Calculated properties

Formula & Space group & Case & Theory & Substitution energy [eV] \\
\hline
LiBa$_{5}$Nb$_{4}$O$_{15}$ & No. 166 & N substitutional on O (site 1 of 3), 1/15 substitution & SevenNet-0 (machine-learned potential) & 3.2 \\